HI adsorbed on the (111) face of rhodium after preadsorption of 1.9 C5H4CH3 groups per nm², in-plane cell area 1.57 nm²
functional: RPBE//rev-vdW-DF2
remark: the same calculation in rev-vdW-DF2 missed its lab check on clean surfaces; a bond is so stretched that an adsorbate may be little more than its pieces; includes a transfer of charge that depends on the cell, and is probably overstated
adsorption energy (negative if bound): 0.01 eV

adsorbed ZrCl$_4$ on Ge(111):Cl with every surface Ge site bearing one Cl, molecular adsorbate, areal density 0.80 nm⁻²
functional: HSE06-D3//r2SCAN+rVV10
remark: not checked against measurements
adsorption energy (negative if bound): -0.44 eV

DMATMS/Au(111) adsorption system with a bare substrate surface, molecular adsorbate, areal density 0.86 nm⁻²
functional: vdW-DF2
remark: the same calculation in r2SCAN+rVV10 missed its lab check; the real surface's reconstruction is left out
adsorption energy (negative if bound): -0.70 eV

SiH$_3$N(CH$_3$)$_2$ on Ru/Si-terminated RuSi(110) (CsCl type) with 7.2 Cl/nm² precoverage, in-plane cell area 0.97 nm²
functional: rev-vdW-DF2
remark: this method missed its lab check on clean surfaces; the surface itself rearranges; the layer rearranges into a higher form than its reference, and a lower one may exist
adsorption energy (negative if bound): -1.29 eV

NF$_3$ on α-cristobalite SiO$_2$(101) with 4.9 F/nm², molecular adsorbate, areal density 0.61 nm⁻²
functional: r2SCAN+rVV10
remark: not checked against measurements
adsorption energy (negative if bound): -0.24 eV

SiH$_3$N(CH$_3$)$_2$_ad on the CoSi(100) facet terminated by both Co and Si and already bearing CH$_2$CHCH$_2$ at a surface density of 3.4 nm⁻², in-plane cell area 1.17 nm²
functional: rev-vdW-DF2
remark: this method missed its lab check on clean surfaces; an adsorbed state may be short-lived; it may split as it lands
adsorption energy (negative if bound): -0.84 eV
change in adsorption energy from the clean surface (positive if weaker): 1.21 eV

BCl$_3$/4H-SiC(11$\bar{2}$0) (bare), molecular adsorbate, areal density 0.93 nm⁻²
functional: HSE06-D3//r2SCAN+rVV10
remark: the same calculation in r2SCAN+rVV10 missed its lab check; at best metastable, as a reacted form is lower in r2SCAN+rVV10
adsorption energy (negative if bound): -3.45 eV

TiI4 adsorbed on Al-terminated γ-TiAl(110) precovered with 8.8 CH3 per nm², 1.37 nm² cell
functional: rev-vdW-DF2
remark: this method missed its lab check on clean surfaces; the surface itself rearranges; the layer rearranges into a lower form than its reference; the layer has a lower arrangement that the search missed; the search may have missed a lower arrangement of the layer; may include a further rebuilding of the surface; the layer is metastable
adsorption energy (negative if bound): -0.73 eV